Calculated properties

[the study of a defect (r2SCAN+rVV10, against HSE06's band edges)] tetragonal BiCoC3O3 (I4_1/amd), Zr_{Bi} center: formation energy of the defect with the Fermi level at mid-gap, under growth conditions that favour it = 6.48 eV
[DFT (r2SCAN)] tetragonal Y2Rh2In(100) slab (P4/mbm): vacuum work function = 3.7 eV
[DD-r2SCANH] A-type neodymia (remark: 4f levels left out): calculated bandgap = 6.1 eV; vs measured: band gap = 4.7 eV
[r2SCAN+rVV10] tetragonal GaAl3Sb4 (I-42m): formation energy = -0.2 eV per atom
[HSE06 with spin-orbit coupling] orthorhombic Sc2TeS2 (Immm): calculated bandgap = 1.4 eV
[DFT (r2SCAN)] tetragonal ZrPt5Si (P4/mmm): formation energy = -1.0 eV per atom
[r2SCAN+rVV10] CuSbTe (C2/m): V/N = 28 Å³ per atom
[DFT (r2SCAN)] Ba8Au5 (C2/m): average energy of a set of vacancies = 0.91 eV